Calculated properties

crystal, symmetry, observed, functional, result
AlRu7Ti6, R-3, -, r2SCAN meta-GGA, D_calc 8.50 g cm⁻³; energy above the convex hull of competing phases -4 meV/atom; E_coh 6.27 eV per atom; total DOS at the Fermi energy 0.20 per eV per atom
Y12Tb3CaN16, Im-3m, -, r2SCAN meta-GGA, D_calc 6.36 g cm⁻³; energy above the convex hull of competing phases 17 meV/atom; total DOS at the Fermi energy 0.19 per eV per atom
TiSi, Cmcm, "TiSi (orthorhombic, Pnma): density 4.24 g/cm³", r2SCAN meta-GGA, D_calc 4.27 g cm⁻³; E_coh 5.47 eV per atom; total DOS at the Fermi energy 0.309 per eV per atom
La3SnC, Pm-3m, -, r2SCAN meta-GGA, D_calc 6.39 g cm⁻³; E_coh 5.15 eV per atom; total DOS at the Fermi energy 0.484 per eV per atom